At the r²SCAN level, scheelite-type lithium scandium tetrafluoride shows a single-crystal elastic constant C11 of 163 GPa, a single-crystal elastic constant C12 of 63.5 GPa, a single-crystal elastic constant C13 of 67.8 GPa, a single-crystal elastic constant C33 of 184 GPa, a single-crystal elastic constant C44 of 38.2 GPa and a single-crystal elastic constant C66 of 16.3 GPa.